## GeSb2Ti6 (space group P-62m)
r2SCAN results
remark: metallic, and in good metals electrons carry most of the heat
ratio of bulk to shear moduli (K/G): 2.09
vl: 5.79 km s⁻¹
sound velocity vT (shear mode): 3.13 km s⁻¹
mean sound speed: 3.49 km s⁻¹
Debye temperature TD: 397 K
minimum lattice contribution to the thermal conductivity: 0.98 W/(m K)

## Li2O2 (space group Pnma)
r2SCAN results
mean Bader atomic volume of lithium: 2.8 Å^3
mean Bader atomic volume of oxygen: 13.3 Å^3

## TiNb2O6 (space group C2)
r²SCAN+U results
net magnetic moment μ: 0.00 μB per atom

## C12H16Cl2CuN4O8 (space group P-1)
r²SCAN+rVV10 results
EFG tensor eigenvalue Vzz for Cu: -5.90 ×10²¹ V/m²
asymmetry parameter of the electric field gradient at Cu: 0.35
Cu NQCC (absolute value): 31.4 MHz
maximum copper nuclear quadrupole resonance (NQR) frequency: 16.0 MHz
EFG tensor eigenvalue Vzz for Cl: -0.52 ×10²¹ V/m²
asymmetry parameter of the electric field gradient at Cl: 0.66

## B2O6PdSn (space group P-1)
r2SCAN results
C44: 56.1 GPa
C55: 79.5 GPa
C66: 102 GPa
C14: -32.6 GPa
C15: 4.9 GPa
C16: 32.5 GPa

## GdO8RbS2 (space group P2/c)
r2SCAN results
net magnetic moment μ: 0.58 μB per atom

## Rh4Pt (space group Immm)
r2SCAN results
N(EF) with SOC: 1.34 per eV per atom
cohesive energy per atom with spin-orbit coupling (SOC): 5.25 eV atom⁻¹

## Cl6NaOsRb (space group C2)
r²SCAN+rVV10 results
θCW: -13 K

## CuRuY2 (space group P4/mmm), 99Ru Mössbauer resonance
r2SCAN results
isomer shift at Ru nuclei with respect to a metallic Ru absorber: -0.08 mm/s
Ru quadrupole interaction eQV_zz: 0.34 mm/s
EFG tensor eigenvalue Vzz for Ru: 4.42 ×10²¹ V/m²
asymmetry parameter of the electric field gradient at Ru: 0.00

## KPrO2 (space group R-3m)
r2SCAN results
ratio of bulk to shear moduli (K/G): 1.72
vl: 5.24 km s⁻¹
sound velocity vT (shear mode): 3.00 km s⁻¹
mean sound speed: 3.33 km s⁻¹
Debye temperature TD: 378 K
minimum lattice contribution to the thermal conductivity: 0.91 W/(m K)

## BaBr4Y (space group C2/c)
r²SCAN+rVV10 results
mean atomic volume: 31.2 A^3/atom

## Cl6Cu2NaPb (space group P1)
r²SCAN+rVV10 results
distance between the nearest copper and chlorine atoms: 2.31 Å
distance between the nearest sodium and chlorine atoms: 2.79 Å
distance between the nearest lead and chlorine atoms: 2.89 Å